Task: estimate the strained cells' levels (r2SCAN, without spin-orbit coupling) result for Sr3Sn2O7 (Cmc21).
Answer: holes' deformation potential 2.2 eV